Simulation summary

formula & symmetry & system & theory & remark & result & lab value \\
\hline
BaSb₂S₄ & P2₁, No. 4 & - & r2SCAN+rVV10 & - & formation enthalpy -1.0 eV atom⁻¹ & - \\
TlLu₂C & P6₃/mmc, No. 194 & - & r2SCAN, for the best-conducting or the mean polarisation & above a zero of ε1 at 1.31 eV that is too damped to count & lowest plasmon energy (best-conducting or mean polarization) 7.48 eV & - \\
Sn₂Hg₅F₁₂ & P1̄, No. 2 & - & r2SCAN+rVV10 & - & ρ 7.73 g/cm3; energy relative to competing phases 3 meV atom⁻¹; E_coh 3.17 eV atom⁻¹ & - \\
La₃B₂N₃ & P2/m, No. 10 & - & r2SCAN & - & cell volume per atom 17 Å³/atom & - \\
PtBaPH & P2₁3, No. 198 & - & r2SCAN & - & theoretical band gap 0.0 eV & - \\
GaV₂C & P6₃/mmc, No. 194 & - & phonons alone in r2SCAN, at 300 K & - & electronic mean free path ℓ at T = 300 K 5.8 nm & - \\
AlPO4 & C2221 & - & r2SCAN+rVV10 & - & ρ 2.46 g/cm3; energy relative to competing phases 16 meV atom⁻¹; E_coh 5.99 eV atom⁻¹ & density 2.28 g/cm³ (orthorhombic (pseudotetragonal), calculated from X-ray cell) \\
AlBe₂F₇ & P6₃/m, No. 176 & - & r2SCAN+rVV10 & - & formation enthalpy -3.7 eV atom⁻¹ & - \\
ThLi₂Cl₆ & P3̄1m, No. 162 & gap: HSE06, wavelength: 589, thickness: 500 & an independent-particle absorption spectrum (r2SCAN+rVV10, shifted to HSE06's gap) & - & constringence 42.5 & - \\
SnAlLiF₆ & R3m, No. 160 & - & r2SCAN & - & cell volume per atom 13 Å³/atom & - \\
Ti₂BiKO₆ & P3, No. 143 & - & HSE06 & - & theoretical band gap 4.7 eV & K0.5Bi0.5TiO3 (alloy, P4mm): optical gap 3.01 eV (ceramic, direct, UV-visible) \\
brannerite-type CdV2O6 & C2/m & - & r2SCAN & - & ρ 4.80 g/cm3; energy relative to competing phases -12 meV atom⁻¹; E_coh 5.35 eV atom⁻¹ & density 4280 kg/m³ \\
Co₂KSe₂ & I4/mmm, No. 139 & - & r2SCAN+rVV10 & - & ρ 5.14 g/cm3; energy relative to competing phases 18 meV atom⁻¹; E_coh 3.86 eV atom⁻¹; electronic DOS g(E_F) 0.43 per eV per atom & - \\
CeKIO₆ & P312, No. 149 & - & r2SCAN & - & cell volume per atom 18 Å³/atom & - \\
Sn₂₀Cu₃K₄ & R3, No. 146 & element: K & a learned potential, harmonic, on a structure that the potential relaxed and DFT didn't & - & MLIP-predicted lowest ω_opt(Γ) (< 0 if imaginary) 27 cm-1; ML-potential frequency of the top Gamma-point phonon excluding the LO shift 214 cm-1; lowest vibrational wavenumber among modes that double the unit cell (machine-learned force field, negative when imaginary) 11 cm-1; wavenumber of the largest imaginary mode from a machine-learned force field (written as negative, 0 if absent) 0 cm-1; maximum phonon frequency (machine-learning potential) 215 cm-1; mean phonon frequency ⟨ω⟩ (MLIP) 105 cm-1 & - \\
Th₂YSe₄ & C2/m, No. 12 & - & r2SCAN+rVV10 & - & flat-surface solar absorptance 60 %; plasmonic figure of merit −ε′/ε″ at 633 nm 0.00; power reflection coefficient at 633 nm 14 %; daylight transmittance at a film thickness of 200 nm 4 %; difference in reflectivity between polarization directions at a wavelength of 633 nm 11 points; second-highest principal plasma energy divided by the highest 0.87 & - \\